Formula, Case, Theory, Remark, Activation energy from the adsorbed reactant [eV]
reaction Ti(CH3CH(CH3)O)4* → Ti(CH3CH(CH3)O)3(CH3C(CH3)O)* + H* on Si-terminated C54-TiSi2(111) precovered with 4.4 I per nm², cell cross-section 1.82 nm^2, RPBE//rev-vdW-DF2, "the reactant is unbound in this method, so this means little", 2.38
reaction Al(CH3)2Cl* → Al(CH3)Cl* + CH3* on Al-terminated θ-CuAl2(001) precovered with 3.8 (Cp) per nm², cell cross-section 1.83 nm^2, rev-vdW-DF2, "this method missed its lab check on clean surfaces' barriers; the surface itself rearranges; an adsorbed state may be short-lived; the barrier may be far too high, as the path may not begin at the reactant's lowest pose; the layer rearranges into a higher form than its reference, and a lower one may exist; the search may have missed a lower arrangement of the layer", 1.56